{"compound": "amorphous InGaZnO4", "system": "O atom (neighbours Zn at 1.91 Å (which has 4 O), In at 2.09 Å (5 O), In at 2.18 Å (6 O), In at 2.27 Å (6 O)), defect-free, quenched sample 4, 1 eV broadening, energy scale calibrated to ZnO's measured peak", "method": "r2SCAN with half a core hole", "remark": "such values missed their lab check; a learned potential made the glass", "onset of the O K-edge absorption (where the cross-section reaches 0.25 Mb) [eV]": 531.99, "centroid of the O K-edge absorption (over 528 to 548 eV) [eV]": 538.68, "peak energy of the O K-edge absorption (1st of 3 peaks) [eV]": 534.3, "peak energy of the O K-edge absorption (2nd of 3 peaks) [eV]": 537.1, "peak energy of the O K-edge absorption (3rd of 3 peaks) [eV]": 539.6}